Calculated properties

r²SCAN+rVV10 run on Si(111), with one H on each top Si atom, etch step (*Si)GeH2F + H2O(g) → *SiH + GeH2F(OH)(g) (H2O breaking the last Ge-Si back bond), 1.15 nm² cell finished: change in zero-point energy from the adsorbed reactant to the transition state = -0.08 eV, zero-point vibrational energy (ZPVE) contribution to the transition state energy relative to isolated reactants = -0.02 eV, ZPE correction to E_ads (before reaction) = 0.06 eV, ZPVE term in ΔE_r (sep. reactants → sep. products) = -0.01 eV